DFT results

When a neutral Ba vacancy (10-fold site) in Ba3GeO5 (space group I4/mcm) (36-atom cell) is calculated with r²SCAN, the net spin moment of the cell is 2 μB and the largest spin moment on one atom is 0.454 μB. When the point defect H_i× in WO3 (tungsten trioxide) (space group Pm-3m) (32 atoms/cell) is calculated with PBE, the net spin moment of the cell is 1 μB. When the point defect V_N× (next to 1 Al and 3 Ga) in ordered Ga0.5Al0.5N (space group P3m1) (32 atoms/cell) is calculated with PBEsol (remark: doubtful), the net spin moment of the cell is 0.120 μB and the largest spin moment on one atom is 0.016 μB. We ran PBE on the point defect Zn_Ga in β-InGaO3 (site fraction 1/6) and found that its net spin moment of the cell is 1 μB and its largest spin moment on one atom is 0.195 μB. We ran LDA on a neutral Co-on-Cu antisite in Cu2CoSnS4 (space group I-42m) (32-atom cell) (remark: doubtful) and found that its net spin moment of the cell is 0.222 μB and its largest spin moment on one atom is 1.550 μB. We ran r²SCAN+D4 on the point defect V_N× (site 6 of 6) in Ga2AlN3 (space group Cm) (36 atoms/cell) and found that its net spin moment of the cell is 1 μB and its largest spin moment on one atom is 0.069 μB. When the point defect Al_Pb in PbSi2N4 (space group I-42d) (site fraction 1/4) is calculated with PBE, the net spin moment of the cell is 1.001 μB and the largest spin moment on one atom is 0.061 μB. When the point defect C_N in NaNO2 (sodium nitrite) (space group Imm2) (dopant: C, 25%) is calculated with r²SCAN, the net spin moment of the cell is 1 μB and the largest spin moment on one atom is 0.296 μB. When the point defect Te_Br in ordered NaBr0.75Cl0.25 (space group Pm-3m) (dopant: Te, 8.33%) is calculated with r²SCAN+rVV10, the net spin moment of the cell is 1 μB and the largest spin moment on one atom is 0.439 μB. We ran r²SCAN on Sn substituting for Ga in AgGaTe2 (space group I-42d) (1 in 8) (remark: doubtful) and found that its net spin moment of the cell is 0.500 μB and its largest spin moment on one atom is 0.068 μB. We ran PBEsol on C substituting for N (site 4 of 8) in Ge3Si3N8 (space group Pm) (1 in 16) and found that its net spin moment of the cell is 1 μB and its largest spin moment on one atom is 0.411 μB. When the point defect Ga_Sn in Ba2ZrSnO6 (space group P4/mmm) (site fraction 1/4) is calculated with vdW-DF-cx (remark: doubtful), the net spin moment of the cell is 0.001 μB and the largest spin moment on one atom is 0.000 μB. When the point defect Ga_Sn in alpha-tin monosulfide (space group Pnma) (dopant: Ga, 6.25%) is calculated with rev-vdW-DF2 (remark: doubtful), the net spin moment of the cell is 0.333 μB and the largest spin moment on one atom is 0.086 μB. We ran PBE on the point defect B_C (site 4 of 5) in ordered Sn0.2Si0.8C (space group P3m1) (site fraction 1/15) (remark: doubtful) and found that its net spin moment of the cell is 0.104 μB and its largest spin moment on one atom is 0.014 μB. When a neutral Ge vacancy in LiGe2N3 (space group Cmc21) (36-atom cell) is calculated with PBEsol, the net spin moment of the cell is 4 μB and the largest spin moment on one atom is 1.001 μB. When the point defect V_Ga× in Sc2InGaN4 (space group Cmmm) (32 atoms/cell) is calculated with PBE (remark: doubtful), the net spin moment of the cell is 0.444 μB and the largest spin moment on one atom is 0.042 μB.